Calculated properties

* Li3NbO4 in C2: PBE0 ΔEf -2.52 eV per atom
* SrCoSi in P4/nmm: r2SCAN+rVV10 density 4.30 g/cm3, formation energy ΔEcp relative to the most competing phases -4 meV/atom, E_coh per atom 4.34 eV per atom, DOS at the Fermi level 0.47 per eV per atom
* hexagonal tungsten bronze KW₃O₉ in P6/mmm: r²SCAN current spin polarization P (majority minus minority) 0.0 %, minimum plasma energy ħω_p over all directions 2.84 eV, largest principal plasma frequency 4.73 eV, bulk resistivity times mean free path, ρ0λ 31.5 10⁻¹⁶ Ω m², ρλ along the best axis 18.3 10⁻¹⁶ Ω m², ρ0λ along the worst transport axis 49.2 10⁻¹⁶ Ω m²
* La₂MgSn₂ in P4/mbm: r²SCAN ρ(300 K) for 8 nm × 8 nm wire from r2SCAN 86.1 μΩ-cm